Simulation summary

Within detailed balance with unit sticking on rev-vdW-DF2, Co(iPr-amd)2 adsorbed on Co/Si-terminated CoSi(100) (iPr-amd: N,N'-diisopropylacetamidinate) (remark: this method missed its lab check on binding energies; close to its periodic image, so may depend on the cell's size) is found to have a log10 of the desorption rate constant in s⁻¹ (200 °C) of -22.7, a log10 of the desorption rate constant in s⁻¹ (300 °C) of -14.8 and a log10 of the desorption rate constant in s⁻¹ (400 °C) of -9.3.

the CH3CCCCH/Mo(110) adsorption system was studied in detailed balance with unit sticking on rev-vdW-DF2 (remark: this method missed its lab check on binding energies), where its log10 of the desorption rate constant in s⁻¹ (200 °C) equals -41.1, its log10 of the desorption rate constant in s⁻¹ (300 °C) equals -30.6 and its log10 of the desorption rate constant in s⁻¹ (400 °C) equals -23.3.

Within detailed balance with unit sticking on optB88-vdW//rev-vdW-DF2, SiCl4 adsorbed on Si-terminated t-MoSi2(112) (remark: the same calculation in rev-vdW-DF2 missed its lab check on binding energies) is found to have a log10 of the desorption rate constant in s⁻¹ (200 °C) of 10.8, a log10 of the desorption rate constant in s⁻¹ (300 °C) of 11.6 and a log10 of the desorption rate constant in s⁻¹ (400 °C) of 12.1.

the CFCOH/Rh(211) adsorption system was studied in detailed balance with unit sticking on r2SCAN+rVV10//rev-vdW-DF2 (remark: the same calculation in rev-vdW-DF2 missed its lab check on binding energies; the slab's lower magnetic state isn't used), where its log10 of the desorption rate constant in s⁻¹ (200 °C) equals -36.3, its log10 of the desorption rate constant in s⁻¹ (300 °C) equals -26.7 and its log10 of the desorption rate constant in s⁻¹ (400 °C) equals -20.0.

Within detailed balance with unit sticking on RPBE//rev-vdW-DF2, SiO adsorbed on Al/Rh-terminated RhAl(110) (remark: the same calculation in rev-vdW-DF2 missed its lab check on binding energies) is found to have a log10 of the desorption rate constant in s⁻¹ (200 °C) of -5.8, a log10 of the desorption rate constant in s⁻¹ (300 °C) of -1.9 and a log10 of the desorption rate constant in s⁻¹ (400 °C) of 0.8.

Within detailed balance with unit sticking on rev-vdW-DF2, the CH3NCCH2/Ru(10-11) adsorption system (remark: this method missed its lab check on binding energies) is found to have a log10 of the desorption rate constant in s⁻¹ (200 °C) of -17.7, a log10 of the desorption rate constant in s⁻¹ (300 °C) of -11.3 and a log10 of the desorption rate constant in s⁻¹ (400 °C) of -6.9.

Within detailed balance with unit sticking on optB88-vdW//rev-vdW-DF2, Al(CH2CHCH2)(C2H5)2 adsorbed on the Al/Ir-terminated IrAl(110) surface (remark: the same calculation in rev-vdW-DF2 missed its lab check on binding energies) is found to have a log10 of the desorption rate constant in s⁻¹ (200 °C) of -8.6, a log10 of the desorption rate constant in s⁻¹ (300 °C) of -3.6 and a log10 of the desorption rate constant in s⁻¹ (400 °C) of 0.0.

SiH3Cl on the Si/Ti-terminated C54 TiSi2(131) surface (a < b < c setting) was studied in detailed balance with unit sticking on optB88-vdW//rev-vdW-DF2 (remark: the same calculation in rev-vdW-DF2 missed its lab check on binding energies; some starts fell apart, so it may be short-lived), where its log10 of the desorption rate constant in s⁻¹ (200 °C) equals 0.7, its log10 of the desorption rate constant in s⁻¹ (300 °C) equals 3.4 and its log10 of the desorption rate constant in s⁻¹ (400 °C) equals 5.2.